r²SCAN+rVV10 gives the m-HfO$_2$(011) surface (P21/c phase) (with water at a chemical potential of -1.0 eV from a free molecule's energy at 0 K, lowest termination found) (remark: not checked against measurements) a water coverage of 8.0 H2O per nm².